Computed values

Q: What does DD-PBE0 on HSE06 geometries give for the complex formed by substitutional Au and substitutional C (AuSi–CSi) in silicon (charge 0, spin 1/2, about Cs symmetry, nucleus: Si with 4 Si at 2.36 Å, 3.87 Å from the atom with the most spin)?
A: The Voronoi atomic spin population ρ is 0.022 electrons.

Q: What does r2SCAN meta-GGA give for Mo interstitial in a-Ta4N (relaxed from the largest voids, mean over sites) (remark: a learned potential made the glass)?
A: The q_Bader(Mo) at the energy minimum is -0.55 e, the atoms-in-molecules (AIM) volume of Mo at its stable site is 17.8 Å^3, the on-site magnetic moment of molybdenum in its relaxed configuration is 0.0 μ_B and the separation of the molybdenum atom from its closest neighbor in the relaxed state is 2.38 angstrom.

Task: estimate the r2SCAN (VASP) result for Bi on P's site at the antiphase boundary on (110) in GaP (F-43m) (after sliding sideways from the ideal structure, charge 0, relative to its site in the bulk) (remark: not checked against measurements; the reference site may not be converged).
Answer: E_seg (1.0 Å from the fault midplane, coordinated by 1 P + 3 Ga) -0.260 eV, segregation energy at a site with 4 gallium neighbours, 2.9 Å from the fault centre 0.112 eV, segregation energy at a site with 4 gallium neighbours, 4.8 Å from the fault centre -0.036 eV and segregation energy at a site with 4 gallium neighbours, 6.8 Å from the fault centre 0.103 eV

Q: What does r2SCAN meta-GGA give for O-site vacancy in a low-density amorphous InGaZnO4 model (5.24 g/cm³) (168-atom sample no. 3, Fermi level at the conduction band minimum, against ½O2) (remark: a learned potential made the glass; not checked against measurements; corrected for the glass's own relaxation)?
A: The formation energy at the most stable site in charge state +2 is 1.87 eV.